Calculated properties

optB88-vdW//rev-vdW-DF2 gives H2 on Ru(10-15) with 3.0 TMM nm⁻² preadsorbed (1.35 nm² cell, tmm: trimethylenemethane) (remark: the same calculation in rev-vdW-DF2 missed its lab check on clean surfaces; it may split as it lands; the search may have missed a lower arrangement of the layer) an adsorption energy penalty vs. the clean surface (positive = weaker binding) of 0.27 eV.
rev-vdW-DF2 gives H2O/Ir(111) (methylcyclopentadienyl precoverage 1.9 nm⁻²) (1.61 nm² cell) (remark: this method missed its lab check on clean surfaces; the clean surface's cell may differ in width; it binds differently on the clean surface) an adsorption energy penalty vs. the clean surface (positive = weaker binding) of 0.11 eV.
rev-vdW-DF2 gives O-precovered Rh(111) (10.2 O per nm²) with adsorbed RhH(CO)4 (1.57 nm² cell) (remark: this method missed its lab check on clean surfaces; it may split as it lands; a bond is so stretched that an adsorbate may be little more than its pieces; an adsorbed state may be short-lived; the clean surface was searched harder than the layer; the clean surface's cell may differ in width) an adsorption energy penalty vs. the clean surface (positive = weaker binding) of 2.15 eV.